r²SCAN gives trigonal ordered In0.5Al2.5As2Bi (P3m1, No. 156) (constrained to the InAl5As4Sb2 lattice) a bulk modulus of 66 GPa.

GFN1-xTB (tight binding) gives monoclinic ordered Zr0.25Ti0.75Se3 (Cm, No. 8) (+0.5% axial strain in the [100] direction) a DOS within ~0.4 eV of E_F of 0.628 states/eV per atom.

r²SCAN gives orthorhombic Al4AuNiSr2 (Amm2, No. 38) ((001) plane strained biaxially by -3%) a lattice parameter a of 7.094 Å, a unit cell dimension b of 4.044 Å, a c lattice constant of 11.84 Å, a crystal density of 5.271 g/cc, an average nearest-neighbor distance ⟨d_NN⟩ of 2.620 Å and a minimum first-shell coordination distance d_min of Al of 2.398 Å.

r²SCAN predicts that trigonal AgLi2F3 (P-3m1, No. 164) (at a pressure of 3 GPa) has an average volume per atom of 9.5 Å^3/atom.

Experimentally, LaAl2 (Fd-3m) has a formation enthalpy of -36 kcal/mol, or -0.52 eV/atom (298 K). r²SCAN gives cubic Laves phase lanthanum dialuminide an E_f of -0.55 eV per atom.

ωB97X gives hexagonal GaAlZn4O7 (P63/mmc, No. 194) a computed band-gap energy of 8.16 eV.

LDA gives NbSnS3Se (Pm) a DOS within ~0.2 eV of E_F of 0.420 states/eV per atom.

HSE predicts that tetragonal HgPt2Sc (P4/mmm, No. 123) (remark: doubtful: it includes the strain energy of another functional's geometry) has an E_f of -0.83 eV per atom.